Simulation summary

Formula  Space group  System  Functional  Remark  Result
fivefold site on the (011̄2) surface of CrF₃  -  reaction Cr(Me2amd)* + 2 F* → Cr vacancy + CrF2(Me2amd)(g) (Me2amd = N,N'-dimethylacetamidinate) at a top Cr atom (originally bonded to 5 F), 1.27 nm² slab cell  rev-vdW-DF2//r2SCAN+rVV10  not checked against measurements; includes a rearrangement of the surface; its electronic state is in doubt  ΔE_des of the etch product 6.14 eV
β-Si₃N₄  #176  vanadium substituting for Si, charge -2, spin 3/2, about Cs symmetry, nucleus: Si with 4 N at 1.66 to 1.75 Å, 3.18 Å from the atom with the most spin, mean of 2 alike  r2SCAN on HSE06 geometries  -  spin density integrated over the atom's Voronoi cell 0.012 electrons
B substituting for Si at the coincidence interface of C54 TiSi2(001) with N-terminated TiN(111)  -  substituting for Si 2.1 Å from the interface plane, one solute atom per 1.38 nm², matched at 7:19 surface cells, rotated by 4.2°, TiN strained by -3.1% and -3.6%, with a the shortest axis and c the longest  r2SCAN  not checked against measurements; an idealized interface, with no sites tried inside the TiN  ΔE_seg from a substitutional site in bulk TiSi₂ (negative = attractive) -1.80 eV
hexafluoroacetylacetone (enol) adsorbed on GaN(0001), with OH on three in four of the top Ga atoms and H2O on the rest  -  coverage 0.95 per nm², reacted: split into C5HO2F6 (unbound) and H (on O), 1 O-H bond opened  ωB97M-V//r2SCAN+rVV10  not checked against measurements; the slab has an unscreened polarization field; the surface is metastable, as it has a lower form; other products may be lower  reactive adsorption energy relative to the gas-phase molecule (negative = exothermic) -0.86 eV
amorphous HfO2 with 6.7 F per nm²  -  reacted HCl (split into Cl (on Hf) and H (on O)), coverage 0.84 per nm²  r2SCAN on r2SCAN+rVV10 geometries  one small patch, and a learned potential made the glass; the surface is metastable, as it has a lower form; other products may be lower  change in vacuum level on adsorption (after minus before) 0.39 eV
SiH2Cl2 adsorbed on Si-terminated MnP-type RhSi(011) (axes b < a < c) precovered with 4.4 PF3 per nm²  -  slab cell with a surface area of 1.58 nm²  rev-vdW-DF2  this method missed its lab check on clean surfaces  E_ads (negative if bound) -0.31 eV
SiMe4 adsorbed on fluorinated rutile SnO2(110), with 4.7 terminal F and 4.7 bridging F per nm²  -  coverage 0.78 per nm², reacted: split into SiC2H6 (on F) and C2H6 (unbound), 2 Si-C bonds opened and 1 C-C bond formed  rev-vdW-DF2//r2SCAN+rVV10  not checked against measurements; electrons probably enter the slab's conduction band, so it's sensitive to the cell and method; depends on the slab's thickness; other products may be lower  reactive adsorption energy relative to the gas-phase molecule (negative = exothermic) -3.06 eV
a-In-Ga-O (cation ratio In:Ga = 1:2)  -  13 non-hydroxyl O atoms (those within 4 Å of the defect) at interstitial H (charge -1; as a hydroxyl; nearest metals Ga at 2.5 Å, In at 2.7 Å, Ga at 3.1 Å, In at 3.2 Å and Ga at 3.2 Å)  r2SCAN  not checked against measurements; a learned potential made the glass; the structure isn't a minimum in HSE06; metals trap two of the electrons, and in HSE06 such forms are almost never as stable as charge +1; includes a lasting rearrangement of the glass; without the cell's charged background, about 0.2 eV higher per unit of positive charge  average defect-induced change in the initial-state O 1s binding energy of the same atoms -0.16 eV
ZnEt2 adsorbed on bare monoclinic WO3(001)  -  not dissociated, surface concentration 0.92E14 cm-2  rev-vdW-DF2//r2SCAN+rVV10  not checked against measurements; the gap nearly closes, so it's sensitive to the cell and method; at best metastable, as a reacted form is lower in r2SCAN+rVV10  adsorption energy E_ads (negative = exothermic) -0.78 eV
a-InGaZnO (In:Ga:Zn = 3:2:1)  -  O atom (bonded to 2 In and 1 Ga; to 2 In and 2 Ga without the defect; 2.15 Å from the defect) at an O vacancy (charge +2; the missing O was bonded to 1 In and 2 Ga; nearest metals In at 2.2 Å, Ga at 2.4 Å, Ga at 3.2 Å, In at 3.7 Å and Ga at 3.8 Å)  r2SCAN  such values missed their lab check; a learned potential made the glass  nuclear quadrupole coupling constant C_Q of ¹⁷O 3.56 MHz; quadrupolar asymmetry parameter η_Q 0.18
bixbyite Y₂O₃  -  Ge-H pair (Ge_Y–Hᵢ), charge +1, spin 1/2, on the Y site with 6 O at a mean 2.28 Å, about C1 symmetry, nucleus: Y with 6 O at 2.22 to 2.33 Å, 3.71 Å from the atom with the most spin  PBEsol on HSE06 geometries  this charge is never the stable one  spin density integrated over the atom's Voronoi cell 0.010 electrons
pre-reaction complex of the gas-phase protolysis Ru(NH₂)F₄ + NH₃ → Ru(NH₂)₂F₃ + HF  -  2S+1 = 2  ωB97X-D3(BJ)  -  entropy with respect to the infinitely separated reactants (298 K, 1 bar) -144.1 J/(mol K); total Hirshfeld charge of the reactant 1 fragment -0.26 e; sum of atomic spin populations over the first reactant 1.00
Cu₂O  #224  Zn-vacancy pair (Zn_Cu–V_O), ground-state structure at each charge state q  HSE06  the supercell may bias an open shell's anisotropy; not checked against measurements  ΔE^f (q = 0, hydrostatic, ΔV/V_0 = -1.5%) -156 meV; ΔE^f (q = 0, hydrostatic, ΔV/V_0 = +1.5%) 140 meV; strain-induced change in formation energy of the defect in charge state 0, most favourable orientation, (001) biaxial strain of -2% -61 meV; strain-induced change in formation energy of the defect in charge state 0, most favourable orientation, (001) biaxial strain of +2% 54 meV; E_form(ε = -1%) − E_form(ε = 0), uniaxial σ ∥ [110], q = 0, lowest-energy orientation -14 meV; E_form(ε = +1%) − E_form(ε = 0), uniaxial σ ∥ [110], q = 0, lowest-energy orientation 5 meV
m-ZrO₂  -  C-Mg pair (C_O–Mg_Zr), charge 0, spin 1, on the O site with 3 Zr at a mean 2.09 Å, about C1 symmetry, nucleus: O with 3 Zr at 2.03 to 2.13 Å, 2.76 Å from the atom with the most spin  r2SCAN on HSE06 geometries  the sign means little, as η is near 1  ¹⁷O quadrupole coupling constant -0.56 MHz
non-crystalline HfF₄  -  ligand transfer F* + HBr → Br* + HF, which hands Br to a top Hf atom (originally bonded to 6 F), 1.39 nm² slab cell  r2SCAN+rVV10  one site of one small amorphous model  interatomic Br-Hf distance in the activated complex (bond made by the reaction) 2.80 angstrom; interatomic H-F distance in the activated complex (bond made by the reaction) 1.42 angstrom; interatomic H-Br distance in the activated complex (bond cleaved by the reaction) 1.53 angstrom; interatomic F-Hf distance in the activated complex (bond cleaved by the reaction) 2.00 angstrom; ω_imag at the TS, lower bound on its absolute value 307 1/cm
amorphous In-Ga oxide (In:Ga = 3:1)  -  In atom (with a share of the trapped electrons; neighbours O at 2.14, 2.16, 2.33 and 2.48 Å; nearest metal In at 2.90 Å; 4.56 Å from the defect) at interstitial H (charge -1; as a hydroxyl; nearest metals Ga at 2.4 Å, In at 2.4 Å, In at 2.5 Å, In at 2.7 Å and In at 3.5 Å)  r2SCAN  not checked against measurements; a learned potential made the glass; metals trap two of the electrons, and in HSE06 such forms are almost never as stable as charge +1; includes a lasting rearrangement of the glass; without the cell's charged background, about 0.2 eV higher per unit of positive charge; with the core hole its sign may differ  In 1s binding energy shift without final-state effects, relative to the In average in the defect-free film 0.44 eV; initial-state contribution to the In 1s binding energy shift, referenced to the same atom with no defect present -0.25 eV
CoSi₂  #225  Os diffusion by exchange with a vacancy, occupying the Co lattice site, associated with a missing Co atom  PBEsol on r2SCAN geometries  not checked against measurements; the host rearranges differently round the pair and the lone vacancy  vacancy–solute binding energy, positive for attraction 0.15 eV
gas-phase reaction Ru(CO)4(CNMe) → Ru(CO)4 + CNMe  -  CNMe: methyl isocyanide  a collision-limit estimate on PBE0-D3(BJ)  not checked against measurements  upper limit of log10 k∞ (k∞ in s⁻¹) at 200 °C 0.0; upper limit of log10 k∞ (k∞ in s⁻¹) at 300 °C 3.2; upper limit of log10 k∞ (k∞ in s⁻¹) at 400 °C 5.5
amorphous In-Ga oxide (In:Ga = 1:5)  -  O atom (neighbours Ga at 1.85 Å (which has 4 O), Ga at 1.88 Å (4 O), Ga at 1.97 Å (4 O); 2.48 Å from the defect) at an O vacancy (charge +2; the missing O was bonded to 4 Ga; nearest metals Ga at 2.1 Å, Ga at 2.3 Å, Ga at 2.4 Å, Ga at 2.7 Å and Ga at 3.1 Å)  HSE06 on r2SCAN geometries  such values missed their lab check; a learned potential made the glass; includes a lasting rearrangement of the glass  nuclear quadrupole coupling constant C_Q of ¹⁷O 7.00 MHz; quadrupolar asymmetry parameter η_Q 0.21
Si₂H₆_ads + Br_ads → SiH₃SiH₂_ads + HBr_ads on mixed Mo/Si-terminated tetragonal MoSi₂(110)  -  -  r2SCAN+rVV10//rev-vdW-DF2  the same calculation in rev-vdW-DF2 missed its lab check; an adsorbate has partly split  barrier height from the separately adsorbed reactants 1.20 eV
InGaZnO₄ (amorphous, quench rate = 3 K/ps)  -  In atom (bonded to 6 O; 3.93 Å from the defect) at an O vacancy (charge +2; the missing O was bonded to 2 Ga and 2 Zn; nearest metals Ga at 2.1 Å, Zn at 2.2 Å, Zn at 2.3 Å, Ga at 2.4 Å and In at 3.4 Å)  LAK on r2SCAN geometries  such values missed their lab check, which had only other elements; a learned potential made the glass  C_Q (e²qQ/h) of ¹¹⁵In -146 MHz
single-layer ZrS₂ capped with an oppositely oriented MgCl₂ monolayer in the AbC BaC arrangement  -  registry given bottom first, anions in caps, strained to a shared lattice constant a  r2SCAN+rVV10  not checked against measurements  E_tot − E_tot(AbC AcB stacking) 7.11 meV per unit cell; vdW gap d_vdW (atomic plane to atomic plane) 3.148 angstrom; electrostatic potential jump from the vacuum below to the vacuum above 72.6 mV; interlayer shear mode (SM) frequency for rigid layers 16.8 1/cm; LB mode frequency (rigid-layer approximation) 39.8 1/cm; net number of electrons transferred per unit area from the lower layer to the upper layer -1.76 ×10¹² cm⁻²
4H-SiC  -  Be-F pair (Be_Si–Fᵢ), 4H polytype, charge 0, spin 1/2, on the hexagonal site of Si, about Cs symmetry, nucleus: Si with 4 C at 1.85 to 1.91 Å, 1.85 Å from the atom with the most spin, mean of 2 alike  PBEsol on HSE06 geometries  -  spin density integrated over the atom's Voronoi cell 0.007 electrons
MgAl2O4  Fd-3m  cleavage on the (100) plane, spinel structure, cut between atomic planes 0.90 Å apart, with O outermost on one side and Mg on the other  PBEsol on rescaled r2SCAN geometries  not checked against measurements; may depend on the slab's thickness  rigid decohesion energy (sum over both surfaces, no relaxation) 5.38 J/m^2